Computed values

Crystal; Case; Method; Remark; P 2p XPS chemical shift vs. P on the Si site (q = +1) [eV]
4H-silicon carbide; P–O defect pair (P_Si–O_i), 4H polytype, charge +1, on the Si site with 4 C at 1.88 to 1.89 Å and the C site with 4 Si at 1.88 to 1.90 Å, atom: P with 4 C at 1.78 to 1.82 Å, part of the defect; PBEsol ΔSCF on r2SCAN geometries; such values missed their lab check, which had only other elements; -0.18